Computed values

[optB86b-vdW] BaAlAu₂Zn (space group I4̄m2, No. 119): electronic density of states near the Fermi level (within about 0.2 eV) = 0.524 states/eV per atom